RPBE//r2SCAN+rVV10 run on clean Ge(111)-2×2 with adatoms, reaction Ge2H6(g) → GeH3* + GeH3* (dissociative adsorption; GeH3 goes to the Ge adatom and GeH3 to the Ge rest atom) at an adatom and the nearest rest atom (bare Ge and bare Ge), 1.66 nm² cell (remark: r2SCAN+rVV10 missed its lab check on barriers) finished: activation barrier (from the adsorbed state) = 0.86 eV, transition-state energy (relative to the separated reactants) = 1.09 eV, reverse barrier = 1.66 eV, overall barrier (largest rise from any state to a later one) = 1.09 eV
r2SCAN+rVV10 run on amorphous Al2O3 with 7.2 OH/nm², reaction O-H* + Ru(EtCp)2 → O-Ru(EtCp)* + EtCpH (Ru(EtCp)2 = bis(ethylcyclopentadienyl)ruthenium) at a full inhibitor layer of aniline (bound by aniline + OH* → C6H6N* + H2O; 4.5 per nm²), less one molecule per cell,, 1.11 nm² supercell (remark: not checked against measurements; a surface atom is drawn up, over an unknown barrier; crowded by its periodic images; from a constrained structure, not a true saddle; one patch of a glass that a learned potential made; the slab has a lower form) finished: activation barrier (from the adsorbed state) = 4.76 eV
rev-vdW-DF2//r2SCAN+rVV10 run on β-Si3N4(0001) with 6.0 surface NH2 and 6.0 surface NH species per square nanometre, reaction N-Zr(NMe2)3* + NH3 → N-Zr(NH2)(NMe2)2* + HNMe2 (co-reactant's ligand exchange; following N-H* + Zr(NMe2)4 → N-Zr(NMe2)3* + HNMe2; the grafted Zr is bonded to one NH and one NH2 of the surface), 1.50 nm² surface cell (remark: r2SCAN+rVV10 missed its lab check on barriers; the saddle covers only part of the step) finished: activation barrier (from the adsorbed state) = 0.93 eV, transition-state energy (relative to the separated reactants) = 0.29 eV, reverse barrier (from the adsorbed products) = 0.67 eV
RPBE//r2SCAN+rVV10 run on Si(100)-(2×1):H with one H on each dimer atom, etch step (*O)2(*SiH)SiF + HF(g) → (*O)2SiF2 + *SiH2 (HF breaking the Si-Si dimer bond; O inserted in two of its back bonds), 1.18 nm² surface cell (remark: r2SCAN+rVV10 missed its lab check on barriers) finished: activation barrier (from the adsorbed state) = 1.67 eV, transition-state energy (relative to the separated reactants) = 1.63 eV, reverse barrier = 3.06 eV
r2SCAN+rVV10 run on Si0.5Ge0.5(100)-(2×1), with one F on each dimer atom, etch step (*Ge)(*GeF)(*Si)SiF + F(g) → (*Ge)(*Si)SiF2 + *GeF• (F• breaking the Si-Ge dimer bond, from the Si side), at a site where one Si atom starts bonded to F at 1.59, Si at 2.36, Ge at 2.39, Ge at 2.47 Å, 1.22 nm² cell (remark: this method missed its lab check on barriers; no saddle was found; one random arrangement of the alloy; semilocal DFT tends to lower or remove radicals' barriers) finished: activation barrier (from the start of the path) = 0.00 eV
ωB97M-V//r2SCAN+rVV10 run on hydroxylated (-111) surface of monoclinic ZrO2, bearing 4.5 bridging OH groups per square nanometre, reaction (O)2Zr(C5H5)(NMe2)* + H2O → (O)2Zr(C5H5)(OH)* + HNMe2 (co-reactant's ligand exchange; following O-H* + ZrCp(NMe2)3 → O-Zr(C5H5)(NMe2)2* + HNMe2 and then O-H* + O-Zr(C5H5)(NMe2)2* → (O)2Zr(C5H5)(NMe2)* + HNMe2; the grafted Zr is bonded to three O of the surface), 1.33 nm² surface cell (remark: r2SCAN+rVV10 missed its lab check on barriers) finished: activation barrier (from the adsorbed state) = 0.80 eV, transition-state energy (relative to the separated reactants) = -0.32 eV, reverse barrier (from the adsorbed products) = 1.39 eV, overall barrier (largest rise from any state to a later one, desorption included) = 1.41 eV
r2SCAN+rVV10 run on amorphous SiO2 with 4.1 OH/nm², reaction O-SiH2(NEt2)* → O-SiH3* + EtN=CHMe (β-hydride elimination; following O-H* + SiH2(NEt2)2 → O-SiH2(NEt2)* + HNEt2; the grafted Si is bonded to one O of the surface), 1.45 nm² surface cell (remark: not checked against measurements; one patch of a glass that a learned potential made) finished: activation barrier = 2.71 eV, reverse barrier (from the adsorbed products) = 1.32 eV
RPBE//r2SCAN+rVV10 run on otherwise H-covered Ge(001)-2×1, reaction SiH2Cl2(g) → SiH2Cl* + Cl* (dissociative adsorption; SiH2Cl goes to the Ge atom and Cl to the Sn atom) at the two atoms of one dimer (bare Ge and bare Sn), 2.56 nm² cell (remark: r2SCAN+rVV10 missed its lab check on barriers; a barrierless path may exist) finished: activation barrier (from the adsorbed state) = 0.39 eV, transition-state energy (relative to the separated reactants) = 0.79 eV, reverse barrier = 1.39 eV, overall barrier (largest rise from any state to a later one) = 0.79 eV
HSE06-D3(BJ)//r2SCAN+rVV10 run on Cu2O(100) slab with 5.6 bridge-bonded OH per nm² (native Cu oxide model), reaction MoF6 → MoF5* + F*, 1.43 nm² supercell (remark: r2SCAN+rVV10 missed its lab check on barriers; a spin crossing wasn't calculated; a structure isn't fully relaxed; an electron probably moves on adsorption; its electronic state is in doubt; the adsorbed molecule is an ion) finished: activation barrier (from the adsorbed state) = 0.91 eV
optB88-vdW//r2SCAN+rVV10 run on AlN(0001), with NH2 on three in four of the top Al atoms and NH3 on the rest, reaction N-H* + MoCl5 → N-MoCl4* + HCl, 1.00 nm² cell (remark: r2SCAN+rVV10 missed its lab check on barriers; a lower path may exist; a proton moves first, over the path's highest saddle; includes a surface proton's move; other bonds change too; the polar slab has an unscreened field) finished: activation barrier (from the adsorbed state) = 0.62 eV
RPBE//r2SCAN+rVV10 run on unpassivated Rh(111) surface, reaction AlCl3 → AlCl2* + Cl* (dissociative adsorption), 0.99 nm² surface cell (remark: r2SCAN+rVV10 missed its lab check on barriers; its electronic state is in doubt; r2SCAN+rVV10's magnetism here may be an artefact) finished: activation barrier (from the adsorbed state) = 0.16 eV, transition-state energy (relative to the separated reactants) = -0.74 eV, reverse barrier = 0.11 eV
rev-vdW-DF2//r2SCAN+rVV10 run on amorphous TiO2 with 4.1 OH/nm², reaction OH* + Hacac → acac* + H2O (Hacac = acetylacetone (enol)), 1.46 nm² supercell (remark: r2SCAN+rVV10 missed its lab check on barriers; one patch of a glass that a learned potential made) finished: activation barrier (from the adsorbed state) = 0.01 eV, transition-state energy (relative to the separated reactants) = -0.95 eV
rev-vdW-DF2//r2SCAN+rVV10 run on clean silicon (001) 2×1 surface under an equibiaxial in-plane strain of +3.0%, reaction As (adatom) + Si (top layer) → As (top layer) + Si (adatom) (an adatom's exchange into the top layer), 2.51 nm² surface cell (remark: not checked against measurements; a bare dimer is flat rather than buckled in some state; a structure isn't fully relaxed; its electronic state is in doubt; on this stretched face a flat dimer may be lower) finished: activation barrier = 1.11 eV, reverse barrier = 1.33 eV
rev-vdW-DF2//r2SCAN+rVV10 run on bare Mo(110), reaction EtSH → C2H5S* + H* (by C-H scission; EtSH = ethanethiol), 1.12 nm² cell (remark: r2SCAN+rVV10 missed its lab check on barriers) finished: activation barrier (from the adsorbed state) = 0.67 eV, transition-state energy (relative to the separated reactants) = -1.06 eV
RPBE//r2SCAN+rVV10 run on F-terminated bixbyite In2O3(111) (3.4 F nm⁻²), ligand transfer F* + SOCl2 → Cl* + SOFCl, which hands Cl to a top In atom (originally bonded to 3 O and 3 F), 1.78 nm² surface cell (remark: r2SCAN+rVV10 missed its lab check on barriers; a higher saddle may lie on the way; the barrier may be largely the molecule's release from another site) finished: activation barrier (from the adsorbed state) = 1.15 eV, transition-state energy (relative to the separated reactants) = 1.39 eV, reverse barrier (from the adsorbed products) = -0.02 eV
rev-vdW-DF2//r2SCAN+rVV10 run on amorphous HfO2 with 6.7 OH/nm², reaction O-H* + SiH4 → O-SiH3* + H2, 1.19 nm² supercell (remark: r2SCAN+rVV10 missed its lab check on barriers; one patch of a glass that a learned potential made) finished: activation barrier (from the adsorbed state) = 0.86 eV, transition-state energy (relative to the separated reactants) = 0.53 eV
HSE06-D3(BJ)//r2SCAN+rVV10 with a CCSD(T) cluster correction run on otherwise H-covered diamond(001)-2×1, reaction Cl* + H* → HCl(g) (recombinative desorption) at the two atoms of one dimer (C-Cl and C-H), 1.01 nm² surface cell (remark: r2SCAN+rVV10 missed its lab check on barriers; the products lie above the transition state; the saddle covers only part of the step) finished: activation barrier = 3.11 eV, overall barrier (largest rise from any state to a later one, desorption included) = 3.11 eV
r2SCAN+rVV10 run on CuO (111) surface, no adsorbates, ligand transfer O* + Hhfac → O-H* + hfac*, which hands hfac to a top Cu atom (originally bonded to 3 O), 1.39 nm² surface cell (remark: not checked against measurements; a higher saddle may lie on the way; no saddle was found; r2SCAN+rVV10 distorts this crystal's cell; the barrier from the intact adsorbed state is unknown) finished: activation barrier (from the start of the path) = 0.00 eV
optB88-vdW//r2SCAN+rVV10 run on bare (100) face of TiN, reaction pyrrole → NC4H4* + H* (by N-H scission, with the H going to the surface's N), 1.16 nm² supercell (remark: r2SCAN+rVV10 missed its lab check on barriers) finished: activation barrier (from the adsorbed state) = 0.65 eV, transition-state energy (relative to the separated reactants) = -0.13 eV
ωB97M-V//r2SCAN+rVV10 run on amorphous MoO3 with 4.1 OH per nm² (a model of molybdenum's native oxide), reaction AcOH → OAc* + H* (by O-H scission; AcOH = acetic acid), 1.46 nm² cell (remark: r2SCAN+rVV10 missed its lab check on barriers; a lower path may exist; one patch of a glass that a learned potential made) finished: activation barrier (from the adsorbed state) = 0.63 eV, transition-state energy (relative to the separated reactants) = -0.37 eV
rev-vdW-DF2//r2SCAN+rVV10 run on bare Co(0001) slab, reaction HfCp(OMe)3 → Hf(OMe)3* + C5H5* (HfCp(OMe)3 = (cyclopentadienyl)trimethoxohafnium), 0.84 nm² supercell (remark: r2SCAN+rVV10 missed its lab check on barriers; crowded by its periodic images; the saddle covers only part of the step; the saddle may be that of another motion) finished: activation barrier (from the adsorbed state) = 0.52 eV, transition-state energy (relative to the separated reactants) = -1.01 eV
rev-vdW-DF2 on r2SCAN+rVV10 geometries run on a-HfSiO4, reaction Hf-O + H2 → Hf-H + H-O of one molecule with one Hf-O bond, via the lowest-energy TS located among the bonds studied (remark: barely checked against measurements; a learned potential made the glass; probably about 0.2 eV too low, to judge by coupled cluster on molecules; the search is unsure in glasses with a metal; the attacked bond doesn't fully break) finished: activation barrier (from the molecule's lowest state beside the bond) = 1.00 eV
optB88-vdW//r2SCAN+rVV10 run on amorphous Ta2O5 with 4.7 OH/nm², reaction O-H* + Ru(EtCp)(dmpd) → O-Ru(EtCp)* + Hdmpd (Ru(EtCp)(dmpd) = (2,4-dimethylpentadienyl)(ethylcyclopentadienyl)ruthenium), 1.27 nm² supercell (remark: r2SCAN+rVV10 missed its lab check on barriers; a lower path may exist; one patch of a glass that a learned potential made; the saddle may be that of another motion; the slab has a lower form) finished: activation barrier (from the adsorbed state) = 0.61 eV, transition-state energy (relative to the separated reactants) = -0.99 eV
RPBE//r2SCAN+rVV10 run on clean Si(001)-2×1, with its top layer of Ge, reaction C (second layer) + Ge (top layer) → C (top layer) + Ge (second layer) (direct exchange between the top two layers; the two bonded atoms swap places directly, with no adatom or vacancy to help), 2.36 nm² cell (remark: not checked against measurements) finished: activation barrier = 2.23 eV, reverse barrier = 1.94 eV